First-principles data

Calculations on the gas-phase dissociation AlH(nBu) → AlH + nBu with CCSD(T)//ωB97X-D3(BJ) (remark: not checked against measurements) yield a D_0 of 1.74 eV.